DFT results

compound  symmetry  theory  result
Mg2Sc3CrS8  R-3m  r2SCAN meta-GGA  shear modulus μ 30 GPa; modulus of elasticity 79 GPa
Mg6Cu16Si7-type Ta₆Ni₁₆Ge₇  -  r2SCAN meta-GGA  K0 228 GPa
Ca₃Ni₄Si₄  I-43m  r2SCAN meta-GGA  formation energy from the elements -0.61 eV per atom
MnFe₂Ge₃  Cmmm  r2SCAN meta-GGA  average formation energy E_f for a vacancy set 1.46 eV